DFT results

formula	symmetry	method	wavelength of the reflectance dip [nm]	dip reflectivity R_dip [%]
Ag₂Sn₂Sr	P4/nmm	r2SCAN	510	32
AuGaMg₃	C2/m	r2SCAN	650	69
Ag₂Ba₃	I4/mmm	r²SCAN+rVV10	530	30
Cu₂ScSr	P4/mmm	r2SCAN	430	37
Cu₂PdTi	Pmmn	r2SCAN	430	48
MgNiSc	I4mm	r2SCAN	550	41
GaLa₂Pt₄Sn₃	P4̄m2	r2SCAN	400	32
AgAs₂Sm	P4/nmm	r2SCAN	410	37
In₂Pt₂Zn₃	P6₃/mmc	r2SCAN	430	38
rock-salt ThN	Fm-3m	r2SCAN	420	6
AlB₈NbTa₂	P6/mmm	r2SCAN	460	48
IrLa₆S₅	C2/m	r²SCAN+rVV10	560	14
Ga₅Mg₂	I4/mmm	r2SCAN	720	61
Cu₆SiZn₈	R3̄	r2SCAN	430	55
ZnAlCr4S8	F-43m	r2SCAN	410	24
InRh₅Sc₂	Pbam	r2SCAN	670	47
Ga₂HoNi	Cmcm	r2SCAN	390	43
C₂InSY₄	P6̄m2	r2SCAN	410	25
BiIn₂Mg₃	P4/mmm	r2SCAN	610	72
IrTm₃	Pnma	r2SCAN	460	42
CoRuZr₂	Fm3̄m	r2SCAN	720	46
CrIr₅P	P4/mmm	r2SCAN	520	54
Cu6AlSn	P-6m2	r2SCAN	580	32
Rh	-	r2SCAN	410	74
Ni₆Sc₃Zn₂	Im3̄m	r2SCAN	540	60
NbCo	Cmcm	r2SCAN	510	56
Mg₂SrZn₂	C2/m	r2SCAN	530	59
Al₃Ge₂Sc₃Zn	P6̄2m	r2SCAN	420	50
P₂Sc₃Te	P3̄m1	r2SCAN	670	31
Ba2SrIn3	Cmmm	r2SCAN	720	57
HfLaN₄Y₂	P2/m	r2SCAN	710	2
BaGaInPt₂	P4/nmm	r2SCAN	440	39